Sc3Ga4 (Immm, No. 71), (112) surface plane by PBEsol → E_vac − E_F 3.9 eV
Nb2CP (P63/mmc, No. 194), (10-12) surface plane by r2SCAN → E_vac − E_F 3.5 eV
TiW7 (P4/mmm, No. 123), (312) surface plane by r2SCAN → E_vac − E_F 4.2 eV
Ti3N2 (R-3c), (11-26) surface by r2SCAN → E_vac − E_F 3.2 eV
Ti6Ge2C (P-3m1), (10-13) surface by r2SCAN → E_vac − E_F 3.6 eV
Mn3FeCo4 (P4/mmm, No. 123), (102) surface plane by r2SCAN → E_vac − E_F 4.1 eV
C14 VBe2 (P63/mmc, No. 194), (10-12) surface plane by r2SCAN → E_vac − E_F 4.0 eV
Ti5N2 (C2/c, No. 15), (31-1) surface plane by r2SCAN → E_vac − E_F 3.0 eV